DFT results

Q: What does GGA-PBEsol give for Al2Ga2O8Sn [C2/m] (biaxially strained by -1% in the (001) plane)?
A: The calculated smallest direct gap is 2.873 eV.